Crystal, System, Theory, Remark, Result
"disordered RuO2 layer on Ru(0001), with 3.8 OH per nm² (a model of ruthenium's native oxide)", "reaction AcOH → OAc* + H* (by O-H scission; AcOH = acetic acid), 1.57 nm² cell", RPBE//r2SCAN+rVV10, r2SCAN+rVV10 missed its lab check on barriers; a lower path may exist; its electronic state is in doubt; one patch of a glass that a learned potential made; the saddle may be that of another motion, barrier height measured from the adsorbed state 0.47 eV; transition-state energy referenced to the reactants at infinite separation 0.26 eV
the gas-phase dissociation Rh(NH2)(OAc)2⁻ (rearranged) → Rh(OAc)2 + NH2⁻, -, ωB97M-V//ωB97X-D3(BJ), not checked against measurements, E_diss at 0 K 3.31 eV
electron-attachment-induced fragmentation of vapor-phase RhF2(OH) into RhF(OH)⁻ and neutral F, -, B2GP-PLYP-D3(BJ)//ωB97X-D3(BJ), not checked against measurements, thermochemical threshold Eth(0 K) 0.66 eV
amorphous InGaZnO4 (a-InGaZnO4), "In atom (bonded to 5 O; 2.80 Å from the defect) at an O vacancy holding two H (charge +2; as one H on metal and a hydroxyl; the missing O was bonded to 1 In and 2 Ga; nearest metals Ga at 1.9 Å, Ga at 2.1 Å, In at 2.3 Å, Zn at 2.9 Å and Zn at 3.1 Å)", HSE06 on r2SCAN geometries, "such values missed their lab check, which had only other elements; a learned potential made the glass; includes a lasting rearrangement of the glass", ¹¹⁵In NMR quadrupolar coupling parameter C_Q -271 MHz
amorphous phase of In-Ga-Zn-O with 1:1:4 cation stoichiometry, "Zn atom (bonded to 4 O; 3.88 Å from the defect) at an O vacancy (charge +2; the missing O was bonded to 2 In and 2 Zn; nearest metals Zn at 2.4 Å, In at 2.4 Å, In at 2.4 Å, Zn at 2.9 Å and Zn at 3.4 Å)", HSE06 on r2SCAN geometries, "such values missed their lab check; a learned potential made the glass; the sign means little, as η is near 1", ⁶⁷Zn NQCC (C_Q) -17.5 MHz
a-InZnO (In:Zn = 1:1), "Zn atom (neighbours O at 1.97, 2.02 and 2.03 Å; nearest metal Zn at 2.79 Å; 1.73 Å from the defect) with the most spin in its sphere at an O vacancy (charge +1; the missing O was bonded to 1 In and 2 Zn; nearest metals Zn at 1.7 Å, Zn at 2.0 Å, In at 2.4 Å, In at 3.4 Å and Zn at 3.6 Å)", r²SCAN, not checked against measurements; a learned potential made the glass; the structure isn't a minimum in HSE06; it may ionize in a larger cell; the isotropic part lacks core polarization; this form is never the stable one in HSE06, A_iso(⁶⁷Zn) 377 MHz; zinc-67 principal hyperfine parameter A of smallest magnitude 367 MHz; intermediate-magnitude principal value of the ⁶⁷Zn hyperfine tensor 367 MHz; largest-magnitude ⁶⁷Zn A-tensor principal component 397 MHz
gaseous SOCl2⁺, "doublet, cation of: thionyl chloride", ωB97X-D3(BJ), -, q_Hirshfeld(S) 0.58 e; q_Hirshfeld(O) -0.07 e; Hirshfeld (stockholder) charge of each Cl atom 0.25 e; integrated spin density on the S atom (Hirshfeld partitioning) 0.34; integrated spin density on the O atom (Hirshfeld partitioning) 0.32; Hirshfeld atomic spin population of each Cl 0.17
metathesis reaction SiBr4 + AlH(CH3)2 → SiHBr3 + Al(CH3)2Br in the gas phase, -, ωB97M-V//ωB97X-D3(BJ), -, Eckart tunneling correction factor for the highest transition state at 100 °C 1; Eckart tunneling correction factor for the highest transition state at 200 °C 1; Eckart tunneling correction factor for the highest transition state at 300 °C 1; Eckart tunneling correction factor for the highest transition state at 400 °C 1
"O3≡Si• dangling bond near the SiO2/Si0.75Ge0.25(110) interface, with the Si0.75Ge0.25 pseudomorphically strained to Si", "4.3 Å into the amorphous SiO2 from interface 2, total charge +1, reaction: Si-H + H on an anion → bare Si + H2", r2SCAN + transition-state theory with a kT/h prefactor, one path at one site in one model; the same calculation in HSE06 missed its lab check, log10 of the zero-point-energy-corrected forward reaction frequency in Hz (s⁻¹) at 125 °C 4.3; log10 of the zero-point-energy-corrected forward reaction frequency in Hz (s⁻¹) at 400 °C 8.0
T-phase (P4mm) BaTiO3 (001) layer between two grounded Cr (001) contacts, "17 cation planes thick, ending in BaO, bcc Cr strained to fit the film, abrupt single-domain model, polarity named as it started", LDA on r2SCAN+rVV10 geometries, "not checked against measurements; the film lost most of its polarization as it relaxed; carriers spilled into the film in r2SCAN+rVV10, so barriers and fields reflect a pinned band edge, not the interface; rough, as the potential in the film isn't linear", out-of-plane internal field E_int in the film (positive if parallel to the polarization) 0.0 MV/cm
α-cristobalite SiO2(101) surface with a single-silanol density of 4.9 nm⁻², "MoO2Cl2 adsorbed on a full inhibitor layer of (dimethylamino)trimethylsilane (bound by SiMe3(NMe2) + H* → SiC3H9* + C2H7N; 2.5 per nm²), 1.63 nm² cell", ωB97M-V//r2SCAN+rVV10, not checked against measurements, molecular adsorption energy (negative if bound) -0.42 eV
isolated neutral Ne–Kr diatomic system, "lowest electronic state found, head-on collision, by centre-of-mass energy", scalar-relativistic LDA, the same calculation in r2SCAN missed its lab check on noble gases' repulsion below 80 eV, closest-approach distance at 1 eV 2.139 Å; closest-approach distance at 3 eV 1.870 Å; closest-approach distance at 10 eV 1.541 Å; closest-approach distance at 30 eV 1.203 Å; closest-approach distance at 100 eV 0.893 Å; closest-approach distance at 300 eV 0.674 Å
amorphous TiO2 with 4.1 OH/nm², "reaction O-H* + Ru(EtCp)(NC4H4) → O-Ru(NC4H4)* + EtCpH (Ru(EtCp)(NC4H4) = (ethylcyclopentadienyl)(pyrrolyl)ruthenium), 1.46 nm² cell, gas at 10 Pa", transition-state theory on rev-vdW-DF2//r2SCAN+rVV10, this method missed its lab check on sticking probabilities; one patch of a glass that a learned potential made; the saddle may be that of another motion; with estimated vibrations, log10[k(250 °C)/s⁻¹] for the adsorbed precursor state reacting -5.1
"Br-transfer step from adsorbed ZnBr2 to the Mo(110) surface, ZnBr2* → ZnBr* + Br*", -, harmonic transition-state theory on RPBE//rev-vdW-DF2, "no saddle, as the path falls straight to the products; a reactant or product has no intact minimum", "300 °C reverse rate constant per site at unit coverages, log10(k/s⁻¹) 8.8"
amorphous Al2O3 with 7.2 OH/nm², "reaction [C6H5N]H* + Hf(NMe2)4 → [C6H5N]Hf(NMe2)3* + HNMe2 (Hf(NMe2)4 = tetrakis(dimethylamido)hafnium) at a full inhibitor layer of aniline (bound by aniline + OH* → C6H6N* + H2O; 4.5 per nm²), less one molecule per cell,, 1.11 nm² cell", r2SCAN+rVV10, one patch of a glass that a learned potential made; the slab has a lower form, smaller reactive H-N separation at the transition state 1.04 Å; reacting H-N distance at the transition state (longer of two) 1.79 Å; smaller reactive Hf-N separation at the transition state 2.40 Å; reacting Hf-N distance at the transition state (longer of two) 3.12 Å
bare W(110) against amorphous Si3N4 having 4.3 NH2 and 4.3 NH sites per nm², "initial uptake of Mo(CO)6 after the inhibitor isopropanol (100 Pa; a full layer wherever it stays), precursor at 10 Pa", transition-state theory on rev-vdW-DF2//r2SCAN+rVV10 (no better than guessing on published processes), "this method missed its lab check on sticking probabilities; first steps on ideal surfaces, not a film's selectivity; one patch of a glass that a learned potential made; the slab has a lower form; this approach missed its lab check on selectivity; uptake on Si3N4 is rough; uptake on W(110) is rough", decadic logarithm of the uptake rate ratio r(W(110))/r(Si3N4) at 150 °C -6.5; decadic logarithm of the uptake rate ratio r(W(110))/r(Si3N4) at 250 °C -5.6; decadic logarithm of the uptake rate ratio r(W(110))/r(Si3N4) at 350 °C -5.0